First-principles data

We ran hybrid DFT (HSE06) on La2Zr2O7 in C2/m, No. 12 (ε_biax = +3% in the (001) plane) and found that its longest distance from O to its first shell of neighbours is 2.024 Å and its strain normal to the (001) plane is -3.837 %.
We ran HSE06+D3 on MgV2O2F8 in C2/m, No. 12 (ε_biax = -2% in the (001) plane) and found that its longest distance from O to its first shell of neighbours is 1.544 Å and its strain normal to the (001) plane is 1.895 %.
We ran hybrid DFT (HSE06) on monoclinic BaBiO3 in C2/m, No. 12 (+3% [001] uniaxial strain) and found that its longest distance from O to its first shell of neighbours is 2.331 Å and its mean transverse strain is -0.908 %.
When CaTiGe2O7 in C2, No. 5 (ε_biax = +0.5% in the (001) plane) is calculated with hybrid DFT (HSE06), the longest distance from O to its first shell of neighbours is 1.933 Å and the strain normal to the (001) plane is -0.493 %.
We ran HSE06+D3 on C2H4O2SSe in Pc, No. 7 (-1% [010] uniaxial strain) and found that its longest distance from O to its first shell of neighbours is 1.432 Å.
When CH7F5N6O2S in P-1, No. 2 (pressure: 2 GPa) is calculated with r2SCAN+D3(BJ), the longest distance from O to its first shell of neighbours is 1.255 Å and the change in volume is -9.011 %.
When Bi2GeO5 in Cmc21 (+1% biaxial strain in the (100) plane) is calculated with DFT (r2SCAN), the longest distance from O to its first shell of neighbours is 2.788 Å and the strain normal to the (100) plane is -0.766 %.
We ran DFT (r2SCAN) on ordered HfMo0.5W0.5O5 in Pm, No. 6 (ε_biax = +1% in the (001) plane) and found that its longest distance from O to its first shell of neighbours is 2.158 Å and its strain normal to the (001) plane is -0.600 %.